DFT-HSE06 run on YScCu, (110) surface slab, thickness: approx. 12 Å, indexing: ordered cell, substitution: Zn for outermost Cu finished: near-Fermi-level density of states (DOS, window half-width ≈ 0.2 eV) = 0.934 states/eV per atom
DFT-HSE06 run on tetragonal MgNi2Si2 in No. 139, (100) surface, 5.7 Å slab finished: near-Fermi-level density of states (DOS, window half-width ≈ 0.2 eV) = 0.370 states/eV per atom
DFT-r2SCAN run on rhombohedral Sc2SiTe in No. 166, (10-10) surface, 4.5 Å slab finished: near-Fermi-level density of states (DOS, window half-width ≈ 0.2 eV) = 0.688 states/eV per atom
HSE03 run on hexagonal RhCo3 in No. 194, (0001) surface, 8.1 Å slab (remark: doubtful: the cells may be in different spin or electronic states, so their differences needn't come from the stated change) finished: near-Fermi-level density of states (DOS, window half-width ≈ 0.2 eV) = 0.394 states/eV per atom, spin polarization P close to the Fermi level = -39.14 %, maximum atom-resolved spin moment = 2.252 Bohr magnetons